Simulation summary

Crystal  Case  Method  Remark  Result
chlorinated (-111) face of monoclinic-phase HfO2 with 2.3 singly coordinated and 6.9 bridging Cl ligands per nm²  reaction Mo(PhEt)2 → Mo(PhEt)* + PhEt (Mo(PhEt)2 = bis(ethylbenzene)molybdenum), 10 Pa gas pressure, 1.31 nm² cell  transition-state theory on r2SCAN+rVV10  not checked against measurements; includes the strain of a crowded layer  Arrhenius activation energy of desorption of the gaseous product (250 °C) 0.51 eV; log10 of the prefactor of desorption of the gaseous product in s⁻¹ (250 °C) 16.7; log10 of the rate constant of desorption of the gaseous product in s⁻¹ (250 °C) 11.8
methylated a-SiO2 slab modeling SiOCH, bearing 2.8 Si-CH3 groups and 1.4 OH groups per nm²  reaction Mo(PhEt)2 → Mo(PhEt)* + PhEt (Mo(PhEt)2 = bis(ethylbenzene)molybdenum), 10 Pa gas pressure, 1.45 nm² cell  transition-state theory on rev-vdW-DF2//r2SCAN+rVV10  not checked against measurements; one patch of a glass that a learned potential made; the slab may have a lower form  Arrhenius activation energy of desorption of the gaseous product (250 °C) 0.52 eV; log10 of the rate constant of desorption of the gaseous product in s⁻¹ (250 °C) 12.8